Computed values

| Compound | Space group | Theory | Result |
|---|---|---|---|
| RbCoO2 | Pna21 | r2SCAN | largest atomic moment 2.52 μB; magnetisation 0.00 T; lead of parallel spins over the best other order -275.8 meV per magnetic atom |
| Gd₄O₅ | P3̄m1 | r2SCAN | volume 15.7 Å³ per atom |
| VPdCuP2 | P21/m | r2SCAN+rVV10 | formation energy -0.47 eV per atom |
| Ta₂Co₃Si | P6₃/mmc | r2SCAN | volume 12.5 Å³ per atom |
| Tl₂Cd₃Te₄ | P4̄m2 | r2SCAN+rVV10 | formation energy -0.42 eV per atom |
| PaMn₂GaSn | I4mm | r2SCAN | volume 20.1 Å³ per atom |
| Sr₃Nb₂CS₄ | C2/c | r2SCAN+rVV10 | formation energy -1.81 eV per atom |
| Bi₄Te₅ | C2/m | r2SCAN+rVV10 | density 7.78 g/cm³; energy above competing phases 37 meV/atom; cohesive energy 2.74 eV/atom; states at Fermi level 0.02 per eV per atom |